Within r2SCAN meta-GGA, a Ga atom (bonded to 5 O; 3.40 Å from the defect) at an O vacancy (charge +2; the missing O was bonded to 2 In and 2 Zn; nearest metals In at 2.4 Å, Zn at 2.4 Å, Zn at 2.5 Å, In at 2.7 Å and Ga at 3.4 Å) in low-density a-InGaZnO₄ (ρ = 5.24 g/cm³) (remark: such values missed their lab check; a learned potential made the glass) is found to have a NQCC C_Q for Ga-71 of 12.3 MHz and an asymmetry η_Q of the quadrupole coupling tensor of 0.41.